DFT results

Formula  Space group  Case  Functional  Remark  Result
NiP2  Pnnm  -  TM  -  density of electronic states g(E) within roughly 0.2 eV on either side of the Fermi level 0.241 states/eV per atom
Rh7Al  Fm-3m  -  DFT (LDA)  -  density of electronic states g(E) within roughly 0.2 eV on either side of the Fermi level 0.987 states/eV per atom
HfRuRh2B  P4/mmm  -  HSE12+SOC  -  density of electronic states g(E) within roughly 0.2 eV on either side of the Fermi level 0.392 states/eV per atom
GaIr2Ti  I4/mmm  -  LAK  -  density of electronic states g(E) within roughly 0.2 eV on either side of the Fermi level 0.229 states/eV per atom; mean Fermi speed 8.018 10⁵ m/s
PbBe2S3  P-3m1  -  DFT (LDA)  -  density of electronic states g(E) within roughly 0.2 eV on either side of the Fermi level 0.103 states/eV per atom
IrRh3  Pm-3m  +3% strain along [001], no Poisson relaxation  hybrid DFT (HSE06)  -  density of electronic states g(E) within roughly 0.2 eV on either side of the Fermi level 0.916 states/eV per atom; mean Fermi speed 6.303 10⁵ m/s; energy relative to the unstrained structure 18.93 meV per atom; σ_uniaxial (tensile > 0) 14.35 GPa
PdZr3  Pm-3n  -  DFT (r2SCAN)  -  density of electronic states g(E) within roughly 0.2 eV on either side of the Fermi level 1.162 states/eV per atom
Ir2Zr2Ca  I4/mmm  (001) biaxial strain, ε = +3%  DFT (LDA)  -  density of electronic states g(E) within roughly 0.2 eV on either side of the Fermi level 0.773 states/eV per atom; energy relative to the unstrained structure 17.96 meV per atom; mean in-plane stress σ_∥ (positive = tensile) 4.524 GPa
AuV5  Cmmm  -  LDA (VWN)  -  density of electronic states g(E) within roughly 0.2 eV on either side of the Fermi level 0.971 states/eV per atom
VHfS2Se2  C2/m  -  MS-B86bl  -  density of electronic states g(E) within roughly 0.2 eV on either side of the Fermi level 0.311 states/eV per atom; near-E_F spin polarization 71.89 %; largest local spin magnetic moment μ_spin 1.363 μB
Sn4GePb3  Pmm2  -  DFT (r2SCAN)  -  density of electronic states g(E) within roughly 0.2 eV on either side of the Fermi level 0.176 states/eV per atom
AlSr  P6_3/mmc  -  DFT (PBEsol)  doubtful  density of electronic states g(E) within roughly 0.2 eV on either side of the Fermi level 0.574 states/eV per atom